First-principles data

crystal  space group  method  result
Ga2Ge2O7  P21/c  DFT-r2SCAN  modulus of the germanium nuclear quadrupole coupling e²Qq/h 32.7 MHz; highest pure quadrupole resonance frequency of germanium 5.27 MHz
LaCoRhAs2  P4/nmm  DFT-r2SCAN  modulus of the cobalt nuclear quadrupole coupling e²Qq/h 57.2 MHz; highest pure quadrupole resonance frequency of cobalt 12.3 MHz; rhodium electric field gradient (V_zz) -3.56 ×10²¹ V/m²; electric field gradient asymmetry η at the rhodium nucleus 0.00
BaRuIrB2  I-4m2  DFT-r2SCAN  modulus of the ruthenium nuclear quadrupole coupling e²Qq/h 158 MHz; highest pure quadrupole resonance frequency of ruthenium 47.3 MHz; boron electric field gradient (V_zz) 1.68 ×10²¹ V/m²; electric field gradient asymmetry η at the boron nucleus 0.03; modulus of the boron nuclear quadrupole coupling e²Qq/h 1.65 MHz; highest pure quadrupole resonance frequency of boron 0.827 MHz
CaMg2In4  I4/mmm  DFT-r2SCAN  modulus of the magnesium nuclear quadrupole coupling e²Qq/h 3.56 MHz; highest pure quadrupole resonance frequency of magnesium 1.07 MHz; indium electric field gradient (V_zz) 3.95 ×10²¹ V/m²; electric field gradient asymmetry η at the indium nucleus 0.23; modulus of the indium nuclear quadrupole coupling e²Qq/h 73.7 MHz; highest pure quadrupole resonance frequency of indium 12.2 MHz
Sr2CoN  P4/mmm  r²SCAN+rVV10  modulus of the cobalt nuclear quadrupole coupling e²Qq/h 2.67 MHz; highest pure quadrupole resonance frequency of cobalt 0.564 MHz; nitrogen electric field gradient (V_zz) -2.60 ×10²¹ V/m²; electric field gradient asymmetry η at the nitrogen nucleus 0.00; modulus of the nitrogen nuclear quadrupole coupling e²Qq/h 1.29 MHz; highest pure quadrupole resonance frequency of nitrogen 0.965 MHz
TaRuGa  P-62m  DFT-r2SCAN  modulus of the gallium nuclear quadrupole coupling e²Qq/h 29.7 MHz; highest pure quadrupole resonance frequency of gallium 14.9 MHz
MgZnSnSe4  I-4  r²SCAN+rVV10  modulus of the zinc nuclear quadrupole coupling e²Qq/h 1.88 MHz; highest pure quadrupole resonance frequency of zinc 0.563 MHz; tin electric field gradient (V_zz) -0.59 ×10²¹ V/m²; electric field gradient asymmetry η at the tin nucleus 0.00; selenium electric field gradient (V_zz) 28.2 ×10²¹ V/m²; electric field gradient asymmetry η at the selenium nucleus 0.51
Ag5ZnAl  Cmcm  DFT-r2SCAN  modulus of the aluminum nuclear quadrupole coupling e²Qq/h 9.17 MHz; highest pure quadrupole resonance frequency of aluminum 2.70 MHz
Ba2Pt4Ga3Al  P-4m2  DFT-r2SCAN  modulus of the aluminum nuclear quadrupole coupling e²Qq/h 1.00 MHz; highest pure quadrupole resonance frequency of aluminum 0.301 MHz
Sc2InAl2  P4/mbm  DFT-r2SCAN  modulus of the indium nuclear quadrupole coupling e²Qq/h 55.6 MHz; highest pure quadrupole resonance frequency of indium 9.27 MHz; aluminum electric field gradient (V_zz) -1.29 ×10²¹ V/m²; electric field gradient asymmetry η at the aluminum nucleus 0.02; modulus of the aluminum nuclear quadrupole coupling e²Qq/h 4.56 MHz; highest pure quadrupole resonance frequency of aluminum 1.37 MHz
GaZr3N2  P63/mmc  DFT-r2SCAN  modulus of the nitrogen nuclear quadrupole coupling e²Qq/h 0.149 MHz; highest pure quadrupole resonance frequency of nitrogen 0.112 MHz
KNa2TaS4  Pmn21  r²SCAN+rVV10  modulus of the sodium nuclear quadrupole coupling e²Qq/h 3.11 MHz; highest pure quadrupole resonance frequency of sodium 1.56 MHz; tantalum electric field gradient (V_zz) -15.9 ×10²¹ V/m²; electric field gradient asymmetry η at the tantalum nucleus 0.45; modulus of the tantalum nuclear quadrupole coupling e²Qq/h 1220 MHz; highest pure quadrupole resonance frequency of tantalum 256 MHz